Calculated properties

We ran optPBE-vdW on an O_{i}× center in Cu3Zr5 [P4/mmm, no. 123] (32-atom cell, Zr-rich) (remark: doubtful: it includes the strain energy of another functional's geometry) and found that its formation energy is -4.4 eV. When a neutral In vacancy (site 1 of 4) in RhIn5 [Pmma] (24-atom cell, Rh-rich) is calculated with HSE06 hybrid DFT (remark: doubtful: it includes the strain energy of another functional's geometry), the formation energy is 0.8 eV. We ran PET-OMAD-S+D3(BJ) (machine-learned potential) on a V_{B}× center (site 3 of 5) in Ga2B5N6As [Cm, no. 8] (42-atom cell, from the pure elements) and found that its formation energy is 3.6 eV. We ran DFT-LDA on a Sn_{i}× center in 1T-SnS2 (27-atom cell, S-rich) and found that its formation energy is 3.2 eV. When a V_{Tl}× center (6-fold site) in Tl5Te2Br [I4/mcm, no. 140] (32-atom cell, from the pure elements) is calculated with r2SCAN+rVV10 (remark: doubtful: a label or description may not fit the structure that was computed), the formation energy is 1.1 eV. When a V_{Ge}× center in ZrBa2GeO6 [Fm-3m, no. 225] (40-atom cell, from the pure elements) is calculated with GGA-PBEsol, the formation energy is 11.4 eV. We ran r2SCAN+D3(BJ)-ATM on a neutral Se vacancy (site 8 of 8) in Zr2SnPtSe8 [P3m1] (36-atom cell, from the pure elements) (remark: doubtful: it includes the strain energy of another functional's geometry) and found that its formation energy is 2.2 eV. We ran r2SCAN meta-GGA on a neutral Au-on-Sn antisite in Pd9AuSn2 [P4/mmm] (24-atom cell, from the pure elements) and found that its formation energy is 1.5 eV.